Oxygen at an interstitial site adjacent to fluorine at an interstitial site in zinc blende SiGe (alloy with ordered site occupancies, energetically preferred defect structure taken separately for each charge) was studied in DD-r2SCAN (remark: not checked against measurements), where its relaxation volume for q = -1, E$_{F}$ at the VBM equals 15.5 Å3, its Ω$_{rel}$ for q = -1 with E$_{F}$ at the conduction-band minimum equals 18.1 Å3, its biaxial strain coefficient of the defect formation energy ((001) plane, tensile positive), lowest value over all orientations, charge state -1, Fermi energy at the valence-band edge equals -117 meV/%, its upper bound over defect orientations of the formation energy change per unit tensile biaxial strain in the (001) plane, charge -1, Fermi level at VBM equals -105 meV/%, its strain sensitivity of the defect formation energy under [110] uniaxial tensile stress, signed minimum over orientations (q = -1, Fermi level at VBM) equals -105 meV/% and its upper limit over orientations of the formation energy vs. tensile strain slope, uniaxial stress along [110], charge -1, Fermi energy at the valence band edge equals 4 meV/%. Within HSE, a nitrogen interstitial in GaN (gallium nitride) (charge +2, spin 1/2, about C1 symmetry, nucleus: Ga with 4 N at 1.89 to 2.05 Å, 2.77 Å from the atom with the most spin) (remark: the isotropic part lacks core polarization) is found to have a smallest-magnitude principal value of the ⁶⁹Ga hyperfine tensor of 45.3 MHz, a ⁶⁹Ga principal hyperfine coupling constant (second largest in magnitude) of 45.6 MHz and a ⁶⁹Ga principal hyperfine coupling constant (largest in magnitude) of 109 MHz. the product complex of the gas-phase ligand exchange Al(CH3)2Cl + AlCl3 → Al(CH3)Cl2 + Al(CH3)Cl2 (singlet state) was studied in ωB97M-V//ωB97X-D3(BJ) (remark: not checked against measurements), where its H − H(separated reactants) at 298 K equals -146.2 kJ mol⁻¹. Within ωB97M-V//ωB97X-D3(BJ), gaseous In(NH2)3 (name: triamidoindium) is found to have an In 5p character of the added electron's orbital in the geometry-optimised anion of 29 %, an In 5s character of the added electron's orbital in the geometry-optimised anion of 28 %, a N 2p character of the added electron's orbital in the geometry-optimised anion of 27 %, a residual weight of the relaxed anion's extra-electron orbital after projecting out the occupied free-atom shells of 12 % and a r$_{rms}$ of the extra electron's orbital in the relaxed anion of 2.4 Å. Within PBEsol at r2SCAN's lattice, hydrogen at an interstitial site adjacent to silicon at a substitutional site in C (carbon) (space group Fd$\bar{3}$m) (charge -1, C3v symmetry, local vibrational mode: the highest of 2, mainly a stretch of Si-H) is found to have a harmonic vibrational frequency of 2637 cm⁻¹. Within RPBE, the CsCl-type NiAl(110) / CsCl-type RhAl(110) junction (listed from the bottom up, strained by up to 2%, close-packed rows parallel) (remark: the same calculation in r2SCAN missed its lab check; an idealized interface) is found to have a W$_{ad}$ (RhAl on NiAl) of 3.03 J/m2. The etch step CH3Cl(g) → CH3 (on 1 O) + Cl (on 1 Ti) (CH3Cl breaking its C-Cl bond) on bare TiO$_{2}$-terminated tetragonal SrTiO$_{3}$(001) (periodic surface cell, 1.21 nm² in area) was studied in r2SCAN+rVV10, where its zero-point correction to the activation barrier from the adsorbed state equals -0.01 eV, its ΔZPE‡ (separated reactants → TS) equals 0.03 eV, its zero-point energy contribution to the adsorption energy prior to reaction equals 0.04 eV and its ZPVE correction to ΔE$_{rxn}$ (product relative to separated reactants) equals 0.05 eV. The reaction [C6H6N]* + MoOCl4 → Cl* + [C6H6N]MoOCl3* at a full inhibitor layer of aniline (bound by aniline → C6H6N* + ½ H2; 2.6 per nm²) on bare (110) face of molybdenum (1.54 nm² of surface per supercell) was studied in r2SCAN+rVV10 (remark: not checked against measurements), where its reaction energy to the adsorbed products, relative to the separated reactants equals -1.56 eV. a freestanding nanosheet of polar Pmn2_1-phase HfO$_{2}$ with (110) faces and 5 cation layers (Miller indices referred to a 3.4 × 5.1 × 3.8 Å cell, under +1.5% biaxial strain, clean surfaces) was studied in r2SCAN+rVV10 (remark: not checked against measurements; the k-mesh can miss a band edge), where its electron affinity (EA) based on the bulk conduction band edge, averaged over the top and bottom surfaces equals 3.21 eV. Within r2SCAN+rVV10//rev-vdW-DF2, the sublimation 1/2 Al2(C5H9O2)2(Et)4(s) → AlC9H19O2(g) (C5H9O2 has SMILES [O-]CC1CCCO1) (crystal of discrete molecules packed in P21/c, 4 f.u. in the primitive cell) (remark: the same calculation in rev-vdW-DF2 missed its lab check on differences between like compounds) is found to have a static energy of sublimation ΔE$_{sub}$, phonons and molecular vibrations excluded of 160.8 kJ mol⁻¹ and a latent heat of sublimation at 298 K, estimated by subtracting 2RT from the static energy of 155.9 kJ mol⁻¹. Within rev-vdW-DF2//r2SCAN+rVV10, Si2Cl6 adsorbed on a full inhibitor layer of (dimethylamino)trimethylsilane (bound by SiMe3(NMe2) + H* → SiC3H9* + C2H7N; 2.8 per nm²) on amorphous SiO2 with 4.1 OH per nm² (1.45 nm² cell) (remark: not checked against measurements; one patch of a glass that a learned potential made; the slab has a lower form) is found to have a molecular E$_{ads}$, negative for exothermic adsorption of -0.46 eV. Within ωB97M-V/SMD//B3LYP-D4, the first transition state in the aqueous cleavage of the Si-Si bond of SiH(SiH3)2-SiH3 (a cluster model of silicon) by OH⁻ (3 further explicit waters, etchant at 1 mol/L, associative path; at this point: Si-O forms) is found to have a Wiberg bond index of the Si–Si bond to the leaving group of 0.98, a net atomic charge of the silicon centre from intrinsic atomic orbitals of 0.15 e, an IAO charge on the leaving Si of 0.39 e and a bond order (Wiberg) of the nascent Si–O bond of 0.21.